{"compound": "Ga7P4Sb3", "space_group": "#8", "system": "arsenic on the antimony site (AsSb) (site 1 of 3), on 1 of 9 sublattice sites", "method": "MACE-MPA-0 (machine-learned potential)", "substitution energy [eV]": -0.62}
{"compound": "In3TeSeS2", "space_group": "P-1", "method": "DFT (LDA)", "density of states within about 0.4 eV of the Fermi level [states/eV per atom]": 0.218}
{"compound": "Ru2AlSi(110) slab", "space_group": "#123", "system": "8.3 Å thick", "method": "DFT-PBEsol", "remark": "doubtful", "density of states within about 0.2 eV of the Fermi level [states/eV per atom]": 0.645}
{"compound": "OsBiSe", "space_group": "P21/c", "system": "(010) surface, 12.8 Å film", "method": "DFT (r2SCAN)", "electron affinity [eV]": 4.43}
{"compound": "BaInGa2Ge", "space_group": "#5", "system": "silicon on the germanium site (SiGe), on 1 of 5 sublattice sites", "method": "DFT (r2SCAN)", "density of states within about 0.4 eV of the Fermi level [states/eV per atom]": 0.304}
{"compound": "Ti3Ru", "space_group": "Cmcm", "method": "DFT-PBEsol", "density of states within about 0.4 eV of the Fermi level [states/eV per atom]": 1.060}
{"compound": "Sr2ZnGa3Al4", "space_group": "#115", "system": "mercury on the gallium site (HgGa) (4-fold site), on 1 of 12 sublattice sites", "method": "PET-OMAD-S (machine-learned potential)", "substitution energy [eV]": 0.06}
{"compound": "In7AlP8", "space_group": "#42", "system": "neutral antisite phosphorus on the indium sublattice (PIn) (site 1 of 3), vs. pure elements, 32 atoms/cell", "method": "r²SCAN+rVV10", "formation energy [eV]": 2.72}
{"compound": "2H-copper(I) aluminate", "system": "sodium on the copper site (NaCu), 25% Na substitution", "method": "hybrid DFT (HSE06)", "calculated widest gap near the Fermi level [eV]": 3.604, "calculated gap between filled and empty levels [eV]": 3.604}
{"compound": "Sn4S3Se4Te", "space_group": "#6", "method": "DFT (LDA)", "calculated gap between filled and empty levels [eV]": 0.000}
{"compound": "Mg3S2Se(010) slab", "space_group": "#71", "system": "13.2 Å thick", "method": "DFT-PBEsol", "electron affinity [eV]": 3.05}
{"compound": "Sr2MgIn7", "space_group": "P-4m2", "system": "neutral Ar interstitial, 30-atom cell", "method": "BEEF-vdW", "density of states within about 0.4 eV of the Fermi level [states/eV per atom]": 0.309}
{"compound": "La2NTe(001) slab", "space_group": "#129", "system": "9.3 Å thick", "method": "DFT (r2SCAN)", "calculated band gap [eV]": 0.00}
{"compound": "In2Al3PAs4", "space_group": "I-4m2", "system": "neutral As interstitial, 30-atom cell", "method": "DFT-PBEsol", "calculated widest gap near the Fermi level [eV]": 0.445, "calculated gap between filled and empty levels [eV]": 0.000}
{"compound": "Li3Cu2O4", "space_group": "#12", "method": "BEEF-vdW", "formation energy [eV/atom]": -1.34}
{"compound": "MgGaAs", "space_group": "C2", "system": "(001) surface, 7.5 Å film", "method": "DFT-PBEsol", "surface energy [J/m2]": 0.35}
{"compound": "TaMnRuGa(110) slab", "space_group": "#216", "system": "4.3 Å thick", "method": "hybrid DFT (HSE06)", "remark": "doubtful: it includes the strain energy of another functional's geometry", "surface energy [J/m2]": 1.46}
{"compound": "Nb3W2Mo4", "space_group": "#164", "system": "silver on the molybdenum site (AgMo) (next to 4 Nb and 4 W), on 1 of 16 sublattice sites", "method": "PET-OMAD-S (machine-learned potential)", "substitution energy [eV]": 1.93}
{"compound": "Y2PtTe(11-20) slab", "space_group": "#160", "system": "10.3 Å thick", "method": "MVS", "work function [eV]": 3.26}
{"compound": "TaP (tantalum monophosphide)", "space_group": "#109", "system": "nitrogen on the phosphorus site (NP), on 1 of 18 sublattice sites", "method": "r²SCAN0+SOC", "calculated gap between filled and empty levels [eV]": 0.091}
{"compound": "In7P6Sb", "space_group": "#1", "system": "neutral antimony self-interstitial (Sb_i), vs. pure elements, 28 atoms/cell", "method": "r²SCAN+rVV10", "remark": "doubtful: it includes the strain energy of another functional's geometry", "formation energy [eV]": 3.28}
{"compound": "Ti3NbN4", "space_group": "#221", "system": "iron on the titanium site (FeTi), on 1 of 12 sublattice sites", "method": "DFT-PBEsol", "substitution energy [eV]": 3.92}
{"compound": "MgCd2ZnS4", "space_group": "R3m", "system": "(11-20) surface, 4.0 Å film", "method": "hybrid DFT (HSE06)", "calculated band gap [eV]": 3.28}
{"compound": "Pd4Cu", "space_group": "I4/mmm", "system": "(110) surface, 7.7 Å film", "method": "BEEF-vdW", "work function [eV]": 5.27}